First-principles data

FeRu$_4$In$_5$ (P4/mmm, tetragonal), P = 10 GPa by DFT (r2SCAN) => total magnetic moment per atom 0.25 Bohr magnetons per atom
MgLa$_3$Ru (Pm-3m, cubic) by hybrid DFT (HSE06) => enthalpy of formation -0.24 eV atom⁻¹
CoPtCu$_2$Al$_4$ (P4mm, tetragonal) by SevenNet-0 (machine-learned potential) => average volume per atom 13.3 A^3/atom
Zr$_2$AgAuCd$_4$ (Amm2, orthorhombic) by MACE-MPA-0 (machine-learned potential) => G$_H$ 30.96 GPa, isotropic Young's modulus in the Voigt–Reuss–Hill (VRH) scheme 82.28 GPa, ν$_H$ 0.329, isotropic aggregate V$_P$ 3.611 km/s, transverse acoustic velocity v$_T$ in polycrystalline form 1.823 km/s, Debye temperature derived from elastic moduli 221.0 K